{"formula": "Ba2ZnGeO", "sg": "P2_1/m", "xc": "r²SCAN+rVV10", "mean phonon frequency (Ba) [cm-1]": 84, "mean phonon frequency (Zn) [cm-1]": 153, "mean phonon frequency (Ge) [cm-1]": 132, "mean phonon frequency (O) [cm-1]": 246}
{"formula": "Sr2LaPtO6", "sg": "P2_1/c", "xc": "r2SCAN meta-GGA", "mean phonon frequency [cm-1]": 277, "Debye temperature of the mean phonon frequency [K]": 532, "widest phonon gap [cm-1]": 85, "zero point energy [meV/atom]": 51.6, "isochoric specific heat at 298 K [J/(g K)]": 0.345}
{"formula": "L12 ScRh3", "xc": "r2SCAN meta-GGA", "mean phonon frequency (Sc) [cm-1]": 205, "mean phonon frequency (Rh) [cm-1]": 149}
{"formula": "K2PdS2", "sg": "Immm", "xc": "r2SCAN meta-GGA", "mean phonon frequency (K) [cm-1]": 117, "mean phonon frequency (Pd) [cm-1]": 149, "mean phonon frequency (S) [cm-1]": 226}
{"formula": "BaAgSb", "sg": "P6_3/mmc", "xc": "r²SCAN+rVV10", "mean phonon frequency [cm-1]": 92, "Debye temperature of the mean phonon frequency [K]": 176, "widest phonon gap [cm-1]": 6, "zero point energy [meV/atom]": 17.0, "isochoric specific heat at 298 K [J/(g K)]": 0.200}
{"formula": "MoO2Te", "sg": "P-1", "xc": "r²SCAN+U", "mean phonon frequency [cm-1]": 277, "Debye temperature of the mean phonon frequency [K]": 532, "widest phonon gap [cm-1]": 0, "zero point energy [meV/atom]": 51.6, "isochoric specific heat at 298 K [J/(g K)]": 0.327}
{"formula": "K3NaCr2O8", "sg": "C2/c", "xc": "r2SCAN meta-GGA", "mean phonon frequency (K) [cm-1]": 120, "mean phonon frequency (Na) [cm-1]": 202, "mean phonon frequency (Cr) [cm-1]": 448, "mean phonon frequency (O) [cm-1]": 414}
{"formula": "NaCl-type HfC", "xc": "r2SCAN meta-GGA", "mean phonon frequency (Hf) [cm-1]": 160, "mean phonon frequency (C) [cm-1]": 564}
{"formula": "AuScO2", "sg": "R-3m", "xc": "r2SCAN meta-GGA", "mean phonon frequency (Au) [cm-1]": 91, "mean phonon frequency (Sc) [cm-1]": 263, "mean phonon frequency (O) [cm-1]": 446}
{"formula": "BaCu2O2", "sg": "I4_1/amd", "xc": "r2SCAN meta-GGA", "mean phonon frequency (Ba) [cm-1]": 92, "mean phonon frequency (Cu) [cm-1]": 160, "mean phonon frequency (O) [cm-1]": 397}
{"formula": "BaMg2V2O8", "sg": "I41/acd", "xc": "r2SCAN meta-GGA", "mean phonon frequency (Ba) [cm-1]": 100, "mean phonon frequency (Mg) [cm-1]": 308, "mean phonon frequency (V) [cm-1]": 425, "mean phonon frequency (O) [cm-1]": 443}
{"formula": "MAB phase Mn2AlB2", "xc": "r2SCAN meta-GGA", "mean phonon frequency (Mn) [cm-1]": 244, "mean phonon frequency (Al) [cm-1]": 302, "mean phonon frequency (B) [cm-1]": 593}
{"formula": "Zr3Rh4", "sg": "R-3", "xc": "r2SCAN meta-GGA", "mean phonon frequency (Zr) [cm-1]": 154, "mean phonon frequency (Rh) [cm-1]": 128}
{"formula": "Fe2CuGe2", "sg": "Pmma", "xc": "r2SCAN meta-GGA", "mean phonon frequency (Fe) [cm-1]": 217, "mean phonon frequency (Cu) [cm-1]": 149, "mean phonon frequency (Ge) [cm-1]": 163}
{"formula": "Li5CrBr8", "sg": "Cmmm", "xc": "r²SCAN+U", "mean phonon frequency (Li) [cm-1]": 218, "mean phonon frequency (Cr) [cm-1]": 229, "mean phonon frequency (Br) [cm-1]": 102}
{"formula": "double perovskite Sr2MgOsO6", "xc": "r2SCAN meta-GGA", "mean phonon frequency (Sr) [cm-1]": 118, "mean phonon frequency (Mg) [cm-1]": 342, "mean phonon frequency (Os) [cm-1]": 206, "mean phonon frequency (O) [cm-1]": 405}